- LT-TiPtGe, Lu substituting for Pt, 1 of 8 replaced: r²SCAN energy of substitution 1.95 eV
- KVCl6 (F-43m): r2SCAN-L computed max. energy gap near EF 0.848 eV, computed highest occupied to lowest unoccupied eigenvalue gap 0.848 eV
- monoclinic La6 Sb5 Se1 (C2/m), K substituting for La (site 1 of 2), 1 of 18 replaced: PET-MAD-S 1.6 (machine-learned potential) energy of substitution 2.19 eV
- SrSiO3 (P-1), Sn substituting for Si (site 3 of 3), 1 in 6: HSE06 lattice parameter a 7.013 Å, b-axis length 7.049 Å, unit cell dimension c 10.03 Å, avg. dopant–NN distance (4 neighbors) 1.936 Å, relative change in mean atomic volume 3.335 %
- trigonal As1 In6 P4 Sb1 (P3m1), neutral Sb-on-In antisite (site 5 of 6), simulation box of 36 atoms: r²SCAN mean radial shift ⟨Δr⟩ of the defect's first neighbours (negative if inward) 0.137 Å, maximum host-atom displacement 0.178 Å
- orthorhombic Ge3 Pb1 Si2 (C2221): PBEsol bulk modulus K 64 GPa
- YbAl3, (311) film, about 8 Å thick, with Pb for the outermost Al: MS-PBEl work function Φ 3.56 eV
- Ti5MnIr6 (P2/m), (001) surface, 13.2 Å film: HISS (remark: not the ground state; doubtful) work function Φ 4.70 eV
- monoclinic Ag7 Sr1 Zn5 (C2), neutral vacant Ag site (next to 7 Ag, 1 Sr and 6 Zn), 26-atom cell, chemical potentials of the pure elements: PET-OMat-S (machine-learned potential) energy of formation 0.76 eV
- cubic Cd4 Se3 Te1 (P-43m): HSE06@PBE computed bandgap 1.22 eV
- SrAu2Al2, (100) film, about 9 Å thick (on the ordered crystal's own axes), with In for the outermost Al: r²SCAN work function Φ 3.95 eV
- Sc2ZrIn (I4/mmm), (100) surface, 6.6 Å film: PBEsol surface energy σ 1.52 J/m2
- rhombohedral Bi2 Ge1 Se4 (R-3m), Mg substituting for Bi, 1 of 8 replaced: rVV10 computed max. energy gap near EF 0.534 eV, computed highest occupied to lowest unoccupied eigenvalue gap 0.000 eV
- orthorhombic Ni2 Sc2 Si1 (100) (Immm), thickness t = 5.8 Å: r²SCAN surface energy σ 1.88 J/m2
- orthorhombic Al1 C1 Ti3 (Cmcm), Si substituting for C, 1 of 6 replaced: LDA (remark: doubtful: it includes the strain energy of another functional's geometry) energy of substitution 2.54 eV
- tetragonal Hf1 Pd9 Zn2 (P4/mmm): HSE06 density of electronic states g(E) within roughly 0.4 eV on either side of the Fermi level 0.603 states/eV per atom
- orthorhombic calcium metagermanate perovskite (001), thickness t = 5.3 Å: SCAN+rVV10 valence band maximum below the vacuum level 5.35 eV
- rhombohedral Hf1 Mg1 Sc2 (10-10) (R-3m), thickness t = 5.5 Å: r2SCAN+SOC work function Φ 3.51 eV
- SrPbAl2O6 (Fm-3m): rSCAN (remark: doubtful: the cell and its end members may not have kept one structure) energy of mixing ΔE_mix (reference states: SrAlO3 and PbAlO3, both in space group Pm-3m) -6.291 meV per atom
- cubic Ga1 Ni1 Pd1 Sc1 (F-43m), neutral Sc-on-Pd antisite, 32-atom cell, chemical potentials of the pure elements: r2SCAN+rVV10 energy of formation 1.66 eV
- Bi3 Mn2, slab model of the (0001) surface, around 9 Å in thickness: r²SCAN magnetic moment per atom 1.46 Bohr magnetons per atom
- WSnS3Se (Pmm2), Ga substituting for Sn (next to 6 S), 12.5% Ga: rVV10 (remark: doubtful: the k-mesh, or the interpolation on it, may be too coarse) lattice parameter a 3.413 Å, b-axis length 11.01 Å, unit cell dimension c 7.015 Å, avg. dopant–NN distance (6 neighbors) 2.879 Å, relative change in mean atomic volume -1.060 %
- scheelite-type caesium pertechnetate (100), thickness t = 9.0 Å: PBEsol surface energy σ 0.19 J/m2
- monoclinic Ba1 O8 Ti1 V2 (110) (C2/m), thickness t = 14.1 Å: PBEsol E_vac − E_CBM 3.95 eV